compound	case	method	remark	C_Q(¹⁷O) [MHz]	ηQ
a-InGaZnO4	O atom (bonded to 2 In and 2 Zn; 3.18 Å from the defect) at an O vacancy holding one H (charge +1; as H on metal; the missing O was bonded to 2 Ga and 1 Zn; nearest metals Ga at 1.9 Å, Zn at 2.4 Å, Ga at 2.9 Å, Ga at 3.0 Å and In at 3.5 Å)	DFT (r2SCAN)	such values missed their lab check; a learned potential made the glass	2.07	0.57